1. MnWO4 (C2/c, no. 15): r2SCAN+U+rVV10 manganese electric field gradient (V_zz) -4.14 ×10²¹ V/m², quadrupole asymmetry parameter for manganese 0.70, magnitude of the Mn quadrupole coupling constant 33.0 MHz, frequency of the uppermost Mn NQR line 9.17 MHz, tungsten electric field gradient (V_zz) -34.3 ×10²¹ V/m², quadrupole asymmetry parameter for tungsten 0.43
2. Mg2Ga9Sn (P4/mmm, no. 123): r2SCAN N_4s(E_F) of Ga in states/(eV·Ga atom) 0.11, N_4p(E_F) of Ga in states/(eV·Ga atom) 0.27, N_5s(E_F) of Sn in states/(eV·Sn atom) 0.098, N_5p(E_F) of Sn in states/(eV·Sn atom) 0.31
3. SrEu(OH)2Br2 (Cm): r2SCAN m_e* along b 0.31 mₑ, m_e* at 7° from [10−1] 0.38 mₑ, m_e* at 20° from [101] 0.46 mₑ
4. MnAl2TeO8 (Cmmm): r2SCAN+U maximum spin moment within an atomic sphere 2.59 μ_B